Computed values

Calculations on HfO2:Sc (Pca2₁, 6.25% cation-site substitution, 1.56% of O sites vacant for charge balance) (biaxially strained (-2%) (111) film, single Hf30Sc2O63 SQS, coherent polarization reversal by exchange of the polar and nonpolar spacer layers) with HSE06 on r²SCAN+rVV10 geometries (remark: not checked against measurements) yield a ΔEsw (switching barrier) of 56.4 meV per formula unit.
Calculations on polar orthorhombic (Pca21) ZrO2 with Lu on 6.25% of the cation sites and compensating vacancies on 1.56% of the O sites ((001) film at +2% biaxial strain, one quasi-random Zr30Lu2O63 cell, lowest unconstrained path found for polarization reversal in 32 formula units) with DFT (LDA) (remark: not checked against measurements; the path passes a structure below both polar states) yield a ΔEsw (switching barrier) of 18.1 meV per formula unit.
Calculations on wurtzite GaN co-doped with Be (4.17% of cation sites) and Zr (4.17% of cation sites) (zero pressure, single Ga44Be2Zr2N48 SQS realization, uniform (no nucleation or domain walls) switching through the layered hexagonal structure) with DFT (LDA) (remark: not checked against measurements) yield a ΔEsw (switching barrier) of 423.6 meV per formula unit, an energy offset of the reversed-polarization state from the starting state, without dopant migration of -1.4 meV per formula unit and a spontaneous polarization Ps (half the switched charge along c) of 135.2 μC/cm².
With r²SCAN+rVV10, we obtain for HfO2:Ba (Pca2₁, 6.25% cation-site substitution, 3.12% of O sites vacant for charge balance) (Hf30Ba2O62 SQS (one configuration), (001) film strained biaxially by 0%, collective polarization reversal, anions crossing the cation planes, Pbcm-mediated) (remark: not checked against measurements) a ΔEsw (switching barrier) of 141.4 meV per formula unit, an energy offset of the reversed-polarization state from the starting state, without dopant migration of 0.0 meV per formula unit and a spontaneous polarization Ps (half the switched charge along c) of 61.1 μC/cm².
With DFT (LDA), we obtain for ZrO2:Al (Pca2₁, 12.5% cation-site substitution, 3.12% of O sites vacant for charge balance) (Zr28Al4O62 SQS (one configuration), (111) film strained biaxially by +2%, collective polarization reversal, anions crossing the cation planes, Pbcm-mediated) (remark: not checked against measurements; the polar phase is strongly distorted) a ΔEsw (switching barrier) of 144.5 meV per formula unit, an energy offset of the reversed-polarization state from the starting state, without dopant migration of 19.3 meV per formula unit and a spontaneous polarization Ps (half the switched charge along c) of 81.6 μC/cm².
With DFT (PBEsol), we obtain for Ti-doped polar orthorhombic Hf0.5Zr0.5O2 (Pca2₁) with Ti on 12.5% of cation sites (Hf14Zr14Ti4O64 SQS (one configuration), (001) film strained biaxially by +2%, collective polarization reversal, anions crossing the cation planes, Pbcm-mediated) (remark: not checked against measurements) a ΔEsw (switching barrier) of 145.2 meV per formula unit, an energy offset of the reversed-polarization state from the starting state, without dopant migration of 0.5 meV per formula unit and a spontaneous polarization Ps (half the switched charge along c) of 78.8 μC/cm².
With r²SCAN+rVV10, we obtain for polar orthorhombic (Pca21) ZrO2 with Er on 6.25% of the cation sites and compensating vacancies on 1.56% of the O sites ((001) film at -2% biaxial strain, one quasi-random Zr30Er2O63 cell, uniform polarization reversal with the polar and spacer layers swapping roles) (remark: not checked against measurements) a ΔEsw (switching barrier) of 37.2 meV per formula unit, an energy offset of the reversed-polarization state from the starting state, without dopant migration of 20.9 meV per formula unit and a spontaneous polarization Ps (half the switched charge along c) of 53.6 μC/cm².
With DFT (LDA), we obtain for polar orthorhombic (Pca21) HfO2 with In on 6.25% of the cation sites and compensating vacancies on 1.56% of the O sites ((001) film at 0% biaxial strain, one quasi-random Hf30In2O63 cell, lowest unconstrained path found for polarization reversal in 32 formula units) (remark: not checked against measurements; the path passes a structure below both polar states) a ΔEsw (switching barrier) of 38.7 meV per formula unit.
Calculations on wurtzite AlN co-doped with Li (4.17% of cation sites) and P (4.17% of cation sites) (zero pressure, single Al44Li2P2N48 SQS realization, uniform (no nucleation or domain walls) switching through the layered hexagonal structure) with DFT (PBEsol) (remark: not checked against measurements) yield a ΔEsw (switching barrier) of 190.5 meV per formula unit, an energy offset of the reversed-polarization state from the starting state, without dopant migration of 3.5 meV per formula unit and a spontaneous polarization Ps (half the switched charge along c) of 134.7 μC/cm².
Calculations on Hf0.5Zr0.5O2:Zn (Pca2₁, 3.12% cation-site substitution, 1.56% of O sites vacant for charge balance) (Zr16Hf15ZnO63 SQS (one configuration), (111) film strained biaxially by +2%, collective polarization reversal, anions crossing the cation planes, Pbcm-mediated) with DFT (PBEsol) (remark: not checked against measurements) yield a ΔEsw (switching barrier) of 152.6 meV per formula unit, an energy offset of the reversed-polarization state from the starting state, without dopant migration of -2.3 meV per formula unit and a spontaneous polarization Ps (half the switched charge along c) of 69.9 μC/cm².
Calculations on Si-doped polar orthorhombic Hf0.25Zr0.75O2 (Pca2₁) with Si on 6.25% of cation sites (stress-free, single Zr23Hf7Si2O64 special quasirandom structure, collective polarization reversal through the nonpolar tetragonal intermediate) with HSE06 on r²SCAN+rVV10 geometries (remark: not checked against measurements; a more distorted form of the stress-free polar phase is lower; the path passes a structure below both polar states) yield a ΔEsw (switching barrier) of 15.4 meV per formula unit.
Calculations on B4 GaN with 2.08% As occupancy of the anion site (zero stress, Ga48N47As supercell, homogeneous polarization switching via the layered hexagonal phase) with DFT (r2SCAN) (remark: not checked against measurements) yield a ΔEsw (switching barrier) of 495.6 meV per formula unit, an energy offset of the reversed-polarization state from the starting state, without dopant migration of 0.0 meV per formula unit and a spontaneous polarization Ps (half the switched charge along c) of 132.1 μC/cm².
Calculations on Hf0.5Zr0.5O2:Lu (Pca2₁, 6.25% cation-site substitution, 1.56% of O sites vacant for charge balance) ((111)-oriented film at 0% epitaxial strain, biaxial, one Hf15Zr15Lu2O63 special quasirandom structure, uniform switching through the t-phase) with DFT (LDA) (remark: not checked against measurements; probably an upper bound) yield a ΔEsw (switching barrier) of 42.6 meV per formula unit.
With r²SCAN+rVV10, we obtain for wurtzite AlN with Mg on 16.7% of the cation sites and Zr on 16.7% of the cation sites ((0001) film at +3% biaxial strain, one quasi-random Al32Mg8Zr8N48 cell, lowest unconstrained path found for polarization reversal in 48 formula units) (remark: not checked against measurements) a ΔEsw (switching barrier) of 44.4 meV per formula unit.
Calculations on polar orthorhombic (Pca21) ZrO2 with Se on 3.12% of the anion sites (zero stress, Zr32O62Se2 supercell, homogeneous switching with the polar and spacer layers exchanging roles) with DFT (r2SCAN) (remark: not checked against measurements) yield a ΔEsw (switching barrier) of 77.3 meV per formula unit, an energy offset of the reversed-polarization state from the starting state, without dopant migration of 39.5 meV per formula unit and a spontaneous polarization Ps (half the switched charge along c) of 55.0 μC/cm².
Calculations on ZrO2:Ga (Pca2₁, 6.25% cation-site substitution, 1.56% of O sites vacant for charge balance) ((111) film, εxx = εyy = +1%, single SQS cell (Zr30Ga2O63), lowest unconstrained switching pathway found, 32 f.u. switched) with DFT (LDA) (remark: not checked against measurements) yield a ΔEsw (switching barrier) of 27.5 meV per formula unit.